Calculated properties

r2SCAN+rVV10 predicts that Ge3As2P in C2/m has an elastic constant (C46) of 18.3 GPa.

r²SCAN predicts that Al6Ge8OSr13 in C2/m, #12 has a plasma frequency of 1.55 eV, a rms Fermi velocity of 3.29 ×10⁵ m/s, a resistivity times mean free path of 75.3 ×10⁻¹⁶ Ω m², a lowest plasma frequency of 0.32 eV, a highest plasma frequency of 2.49 eV and a resistivity times mean free path along best axis of 31.6 ×10⁻¹⁶ Ω m².